First-principles data

Ba3SrMg2Te2O12 (R3m)
functional: r2SCAN shifted to the HSE06 gap
long-wavelength refractive index: 1.89
high-frequency relative permittivity: 3.57
index of refraction at 589 nm: 1.92
Δn(λ → ∞): 0.000
birefringence at 589 nm: 0.000
constringence: 47